First-principles data

Measurements on CaSnO3 (Pnma) find a density of 5.572 g/cm³ (perovskite type, X-ray cell volume). Calculations on orthorhombic CaSnO₃ with DFT-r2SCAN yield a mass density of 5.55 g/cm^3, an energy relative to competing phases of -24 meV atom⁻¹ and a cohesive energy per atom of 5.27 eV per atom.

Calculations on CdGa2GeAs4 (I-42m) with r²SCAN+rVV10 yield a mass density of 5.47 g/cm^3, an energy relative to competing phases of 12 meV atom⁻¹ and a cohesive energy per atom of 3.24 eV per atom.